{"compound": "amorphous silicon aluminum oxynitride (Al/(Si+Al) = 0.11, N/(N+O) = 0.26)", "method": "r2SCAN", "remark": "a learned potential made the glass", "formation energy [eV/atom]": -2.343}
{"compound": "amorphous Al48Si47Sr5 oxynitride with 23% N", "method": "r2SCAN", "remark": "a learned potential made the glass", "formation energy [eV/atom]": -2.560}
{"compound": "a-Ge₀.₂₁Si₀.₀₉S₀.₇", "method": "r2SCAN+D3", "remark": "a learned potential made the glass", "formation energy [eV/atom]": -0.350}
{"compound": "a-Si₀.₀₉Sb₀.₁₂Se₀.₇₉", "method": "r2SCAN+D3", "remark": "a learned potential made the glass", "formation energy [eV/atom]": -0.119}
{"compound": "a-Al₀.₄₈Si₀.₄La₀.₁₂O₁.₇", "method": "r2SCAN", "remark": "a learned potential made the glass", "formation energy [eV/atom]": -3.121}
{"compound": "amorphous Si48Y36Ta16 oxynitride with 34% N", "method": "r2SCAN", "remark": "a learned potential made the glass", "formation energy [eV/atom]": -2.552}
{"compound": "amorphous silicon aluminum oxynitride (Al/(Si+Al) = 0.2, N/(N+O) = 0.32)", "method": "r2SCAN", "remark": "a learned potential made the glass", "formation energy [eV/atom]": -2.260}
{"compound": "amorphous silicon tantalum aluminum oxynitride (Ta/(Si+Ta+Al) = 0.32, Al/(Si+Ta+Al) = 0.07, N/(N+O) = 0.32)", "method": "r2SCAN", "remark": "a learned potential made the glass", "formation energy [eV/atom]": -2.230}
{"compound": "amorphous Ga8Ge8S84", "method": "r2SCAN+D3", "remark": "a learned potential made the glass", "formation energy [eV/atom]": -0.120}
{"compound": "a-Ga₀.₀₆Si₀.₁₄Te₀.₈", "method": "r2SCAN+D3", "remark": "a learned potential made the glass", "formation energy [eV/atom]": 0.008}
{"compound": "a-Ga₀.₀₉Ge₀.₁₈Si₀.₁₃Se₀.₆", "method": "r2SCAN+D3", "remark": "a learned potential made the glass", "formation energy [eV/atom]": -0.349}
{"compound": "a-Ge₀.₃₈S₀.₆₂", "method": "r2SCAN+D3", "remark": "a learned potential made the glass", "formation energy [eV/atom]": -0.272}